* orthorhombic PbClF (space group Pnma): r²SCAN distance to the next valence band 0.00 eV